Simulation summary

Y2Rh2In [P4/mbm] by PBE → volume 21 Å³/atom